DFT results

Task: estimate the HSE06 result for a P dopant on a S site (P_S) in B1 lead sulfide (remark: this method missed its lab check).
Answer: upper limit of the stable charge-state range 0.00 e and lower end of the stable charge-state range -1 e

Task: estimate the HSE06 result for an Ag dopant on an Al site (Ag_Al) in Al3N4Y (Cm) (ordered compound, not a random alloy, Wyckoff site 2a, 4 × N at d_avg = 1.96 Å) (remark: the carriers may be the host's own; a charge may not be stable).
Answer: upper limit of the stable charge-state range 4 e

Q: What does HSE06 give for a B dopant on a Sn site (B_Sn) in ordered inverse spinel zinc orthostannate (P4_122) (remark: the carriers may be the host's own; a charge may not be stable; not checked against measurements)?
A: The upper limit of the stable charge-state range is 3 e.

Task: estimate the r2SCAN with HSE06 band edges result for an Au dopant on a B site (Au_B) in c-boron phosphide (remark: a charge may not be stable).
Answer: upper limit of the stable charge-state range 2 e

Task: estimate the HSE06 result for a Li dopant on an In site (Li_In) in w-indium nitride (remark: this method missed its lab check).
Answer: upper limit of the stable charge-state range 2 e and lower end of the stable charge-state range 0.00 e

Q: What does r2SCAN with HSE06 band edges give for a Ti dopant on an Al site (Ti_Al) in ordered Ga0.75Al0.25P (P-43m) (ordered phase of the alloy) (remark: this method missed its lab check)?
A: The upper limit of the stable charge-state range is 1 e and the lower end of the stable charge-state range is -1 e.

Task: estimate the r2SCAN with HSE06 band edges result for an O dopant on an As site (O_As) in ordered Ga0.875Al0.125As (F-43m) (ordered alloy, 16e Wyckoff site, mixed Al1Ga3 coordination shell, average bond length 2.45 Å) (remark: a further charge may be stable; this method missed its lab check).
Answer: upper limit of the stable charge-state range 1 e and lower end of the stable charge-state range -1 e

Q: What does DD-RSH-CAM give for an As dopant on an Al site (As_Al) in ordered In0.5Al0.5P (P-4m2)?
A: The upper limit of the stable charge-state range is 2 e and the lower end of the stable charge-state range is -1 e.